First-principles data

Calculations on an In atom (with a share of the trapped electrons; neighbours O at 2.12, 2.22, 2.27 and 2.28 Å; nearest metal In at 2.82 Å; 4.11 Å from the defect) at interstitial H (charge -1; as a hydroxyl; nearest metals In at 2.3 Å, Ga at 2.5 Å, In at 2.5 Å, Ga at 2.8 Å and Zn at 3.0 Å) in InGaZnO$_4$ (amorphous, quench rate = 3 K/ps) with LAK on r2SCAN geometries (remark: such values missed their lab check, which had only other elements; a learned potential made the glass; metals trap two of the electrons, and in HSE06 such forms are almost never as stable as charge +1) yield a quadrupole coupling C_Q of ¹¹⁵In of -380 MHz and a field-gradient asymmetry η of 0.27.